MS0 gives cubic Ti₃Rh in Fm3̄m, cubic (remark: not the ground state) a magnetic moment per atom of 0.7 μB/atom.
BEEF-vdW predicts that tetragonal Nb₂RuNi in P4/mmm, tetragonal (on the lattice of W2RuNi) has a magnetic moment per atom of 0.0 μB/atom.
GGA-PBEsol predicts that rhombohedral Mn₃HgS₂Se₂ in R3m, rhombohedral (remark: not the ground state) has a magnetic moment per atom of 1.9 μB/atom.
r²SCAN predicts that orthorhombic La₂NiPdMn₂Ge₄ in C222, orthorhombic has a magnetic moment per atom of 0.8 μB/atom.